Calculated properties

With PET-OMat-S (machine-learned potential), we obtain for In2SbAs (space group I2_12_12_1, #24) an energy relative to the P-4m2 ordering with 33% unlike pairs of -4.461 meV per atom.

With SevenNet-0 (machine-learned potential), we obtain for Ga2PSb (space group P-4m2, #115) (P-4m2 order with 50% unlike pairs) an energy relative to the P-4m2 ordering with 33% unlike pairs of 3.184 meV per atom.

Calculations on Zn2SSe (space group P-4m2, #115) (P-4m2 order with 67% unlike pairs) with Stillinger-Weber (force field) yield an energy relative to the P-4m2 ordering with 33% unlike pairs of 1.858 meV per atom.